{"formula": "MoF6", "sg": "P-31m", "case": "at 1 GPa", "xc": "HSE06+D3", "computed band gap [eV]": 5.99}
{"formula": "TiNb₁₅", "sg": "Pm3̄m", "case": "under biaxial strain of +0.8% in the (110) plane", "xc": "hybrid DFT (HSE06)", "computed band gap [eV]": 0.00}
{"formula": "Ba₂CaO₃", "sg": "P3̄m1", "xc": "hybrid DFT (HSE06)", "computed band gap [eV]": 3.70}
{"formula": "Pb₇S₂SeTe₄", "sg": "R3m", "xc": "DFT (PBEsol)", "computed band gap [eV]": 0.38}
{"formula": "SrZrO₃", "sg": "R3c", "xc": "hybrid DFT (HSE06)", "computed band gap [eV]": 5.32}
{"formula": "Cu3Ag3Sn2In2", "sg": "Pm", "xc": "DFT (r2SCAN)", "computed band gap [eV]": 0.00}
{"formula": "chalcopyrite CdSnAs₂", "case": "under biaxial strain of +3% in the (001) plane, other dimensions fixed", "experiment": "unstrained CdSnAs2 (chalcopyrite, I-42d): band gap = 0.26 eV", "xc": "mBEEF", "computed band gap [eV]": 0.00}
{"formula": "NbNi2Rh3Al2", "sg": "P3m1", "xc": "DFT (PBEsol)", "computed band gap [eV]": 0.00}